trigonal FOY, Cr at the Y position / DFT-r2SCAN (remark: this charge state isn't settled) / Cr–O nearest-neighbour bond length for charge -3 2.02 angstrom / Cr dopant offset from the lattice site at q = -3 0.79 angstrom
PbZrO3 in Pbam, Cr on Zr's site / DFT-r2SCAN / Cr–O nearest-neighbour bond length for charge +2 1.67 angstrom / Cr dopant offset from the lattice site at q = +2 0.24 angstrom / Cr–O nearest-neighbour bond length for charge +1 1.65 angstrom / Cr dopant offset from the lattice site at q = +1 0.20 angstrom / Cr–O nearest-neighbour bond length for charge -1 2.01 angstrom / Cr dopant offset from the lattice site at q = -1 0.05 angstrom